DFT results

HCOOH(ads) → COOH(ads) + H(ads) on Ru(0001) at a CH3 precoverage of 5.9 nm⁻², supercell area of 1.02 nm² by RPBE//rev-vdW-DF2 (remark: not checked against measurements) -> ΔEr (each adsorbed species calculated separately) -0.72 eV
bare GaAs(110), Si atom (in Cl5Si2; bonded to 3 Cl and Si) of reacted Si2Cl6 (split into Cl5Si2 (on As) and Cl (on Ga)), coverage 0.74 per nm² by r²SCAN on r²SCAN+rVV10 geometries (remark: other products may be lower) -> ground-state Bader charge of Si 2.04 e, QTAIM charge of Si in the presence of the core hole, including the hole's charge 1.36 e, Bader electrons gained by the adsorbate upon core-hole creation (overestimates the charge transfer) 0.40
4H-SiC (space group P63mc), Sc(Si)-Ti(Si), 4H polytype, charge 0, spin 1/2, on the quasi-cubic site of Si and the quasi-cubic site of Si, about C1 symmetry, nucleus: C with 4 Si at 1.87 to 1.90 Å, 2.8 Å from the atom with the most spin, the higher in isotropic coupling's size of 2 such by DD-PBE0 on HSE06 geometries -> isotropic HFCC for ¹³C 13.3 MHz, anisotropic ¹³C HFC A_aniso (A∥ = A_iso + 2A_aniso) 8.25 MHz, net spin within the atom's Voronoi cell 0.074 electrons
metathesis reaction SiH2I2 + Ga(CH3)3 → SiHI2CH3 + GaH(CH3)2 in the gas phase by transition-state theory with Eckart tunneling on PW6B95-D3(BJ)//ωB97X-D3(BJ) (remark: not checked against measurements) -> log₁₀ of the rate coefficient in cm³ molecule⁻¹ s⁻¹ at 100 °C in the high-pressure limit -26.6, log₁₀ of the rate coefficient in cm³ molecule⁻¹ s⁻¹ at 200 °C in the high-pressure limit -24.2, log₁₀ of the rate coefficient in cm³ molecule⁻¹ s⁻¹ at 300 °C in the high-pressure limit -22.7, log₁₀ of the rate coefficient in cm³ molecule⁻¹ s⁻¹ at 400 °C in the high-pressure limit -21.6
reaction AlCl3* → AlCl2* + Cl* on Al-terminated RuAl(100) precovered with 2.5 Me-amd per nm², 1.61 nm² cell, Me-amd: N,N'-dimethylacetamidinate by RPBE//rev-vdW-DF2 (remark: the barrier may be too high, as the path starts above the reactants' lowest state; the saddle has no imaginary mode on a rigid slab) -> ETS relative to the gas-phase reactant 0.12 eV
TiF4* + SiH3* → TiF3* + SiH3F* step on the (0001) surface of Ti5Si3 with mixed Si/Ti termination by RPBE//rev-vdW-DF2 (remark: this method puts whole depositions too far uphill; the program warned about an electronic state) -> ΔEr (each adsorbed species calculated separately) -0.33 eV
otherwise H-terminated Si(110), band of the Si-Cl stretch of Cl bonded to Si (one mode per cell) at the reacting site after the step SnCl4(g) → SnCl3* + Cl* (at two bonded surface atoms (bare Si and bare Si)), 1.3 nm² surface cell by rev-vdW-DF2 (remark: not checked against measurements; the product may have lower forms) -> IR intensity per cell with the field normal to the surface 5.0 km/mol
zinc at a coherent Σ3 (111)[1-10] twin boundary in face-centered cubic rhodium, dopant on Rh site, 5.33 dopant atoms/nm² by r²SCAN + Landauer transport (remark: this method missed its lab check on pure metals' clean boundaries; may not be converged) -> RA_doped − RA_clean 0.321 fΩ m², RA product 0.394 fΩ m², R̄ 46.7 %, conductance per area from the Landauer formula 1.183 ×10¹⁵ S/m²
monoclinic ZrO2 (space group P21/c), Ge on Zr's site next to Ta on Zr's site, charge +1 by r²SCAN -> q_Bader(O) for one atom 1.0 Å from the defect center -1.28 e, q_Bader(O) for one atom 1.7 Å from the defect center -1.25 e, q_Bader(O) for one atom 2.4 Å from the defect center -1.32 e, q_Bader(O) for one atom 2.5 Å from the defect center -1.25 e, q_Bader(O) for one atom 2.6 Å from the defect center -1.33 e, q_Bader(O) for one atom 2.9 Å from the defect center -1.34 e
amorphous ternary oxide containing indium and zinc in a mole ratio of 1 to 1, O atom (bonded to 2 In and 2 Zn; 2.91 Å from the defect) at an O vacancy (charge 0; the missing O was bonded to 2 In and 2 Zn; nearest metals Zn at 1.7 Å, In at 1.8 Å, In at 2.1 Å, Zn at 2.3 Å and Zn at 3.0 Å) by LAK on r²SCAN geometries (remark: such values missed their lab check; a learned potential made the glass) -> ¹⁷O QCC (C_Q) 3.22 MHz
amorphous oxide with a metal composition of In:Ga:Zn = 1:2:1, O atom (bonded to 2 Ga and 1 Zn at 1.82 to 1.98 Å), defect-free, melt-quenched sample 6 by r²SCAN with semicore states (remark: such values missed their lab check; a learned potential made the glass) -> ¹⁷O QCC (C_Q) 5.94 MHz
zinc-blende ZnTe, V(Zn)-H(i), charge -1, C3v symmetry, local vibrational mode: the highest of 2, mainly a stretch of Te-H by HSE06 at r²SCAN's lattice -> ω_harm (64-site cell, 1 k-point) 2027 1/cm